DFT results

crystal; space group; method; remark; result
Rb2LuScS4; P2/m; mBEEF; doubtful; mean electron mass 0.77 electron masses
Ga3Al2As2Sb3; R3m; r²SCAN; -; hole mass (harmonic mean over directions) 0.138 m_e